[DFT-PBE] Y2C electride [R-3m], (11-20) surface, 5.4 Å film: D(E) averaged from about 0.2 eV below to about 0.2 eV above EF = 1.125 states/eV per atom
[WC] AuCuSn₈ [C222], (100) slab, 9.7 Å thick film: D(E) averaged from about 0.2 eV below to about 0.2 eV above EF = 0.484 states/eV per atom
[DFT (r2SCAN)] TiIrSi₂ [P2₁/m], (010) slab, 8.0 Å thick film: D(E) averaged from about 0.2 eV below to about 0.2 eV above EF = 0.573 states/eV per atom
[r2SCAN+SOC] Pt [Fm-3m]: D(E) averaged from about 0.2 eV below to about 0.2 eV above EF = 1.568 states/eV per atom, mean Fermi velocity ⟨vF⟩ = 4.091 10⁵ m/s